We ran r²SCAN on Hf₂V₃Os (R3̄m, #166) (remark: doubtful: the average over energy may be far from the value at the Fermi level itself, and can even change the other way) and found that its density of states within about 0.2 eV of the Fermi level is 0.979 states/eV per atom.

We ran DFT-LDA on cubic Laves phase CaPd₂ and found that its volume is 18 Å³ per atom.

When La₃Pd₄Si₄ (Immm, #71) is calculated with GGA-PBEsol, the density of states within about 0.4 eV of the Fermi level is 0.682 states/eV per atom.

When C16H4Cl4N4 (P-1) (+1% biaxial strain in the (001) plane, other dimensions held) is calculated with r²SCAN+D3(BJ), the mean distance to the nearest neighbour is 1.319 Å, the shortest distance from N to its first shell of neighbours is 1.293 Å and the longest distance from N to its first shell of neighbours is 1.383 Å.

When Ni₂BiCuIn₈ (P422, #89) is calculated with HSE, the density of states within about 0.4 eV of the Fermi level is 0.372 states/eV per atom.

We ran HSEsol on ordered Ge₀.₅Sn₀.₅Te (P4/mmm, #123) and found that its calculated band gap is 0.0 eV.

When Y₄HfSi₃O₁₄ (R3̄m, #166) is calculated with GGA-PBEsol, the volume is 11 Å³ per atom.

We ran MACE-MPA-0 (machine-learned potential) on CuPt₄Ni₃ (I4/mmm, #139) and found that its shear modulus (Hill average) is 78.34 GPa, its Young's modulus (Hill average) is 208.8 GPa, its elastic constant C11 is 291.7 GPa, its elastic constant C12 is 169.2 GPa, its elastic constant C13 is 176.2 GPa and its elastic constant C33 is 248.2 GPa.

When Y2Pt5Si2 (P4/mmm) is calculated with vdW-DF3-opt2, the volume is 17 Å³ per atom.

We ran r²SCAN on ordered Mg₁.₅Zn₀.₅Cu (Cmmm, #65) and found that its volume is 16 Å³ per atom.

When PdNb₂Te₆ (C2/m, #12) is calculated with r²SCAN, the density of states within about 0.2 eV of the Fermi level is 0.273 states/eV per atom.

When Mg2HfAu2Ga2 (R-3m) is calculated with vdW-DF-cx, the calculated band gap is 0.0 eV.

When Ti₆NiBi₂ (P6̄2m, #189) is calculated with r²SCAN (remark: without LO-TO splitting), the top optical phonon is 280 cm⁻¹.

When LaAu6Si2 (P4/mmm) is calculated with GGA-PBEsol, the calculated band gap is 0.0 eV.

We ran GGA-PBEsol on CaMg (Pm3̄m, #221) and found that its bulk modulus is 27 GPa.

When ordered Sc₀.₄In₀.₂Ga₀.₄N (R3m, #160) (at p = 6 GPa) is calculated with MACE-MPA-0 (machine-learned potential), the volume is 11 Å³ per atom.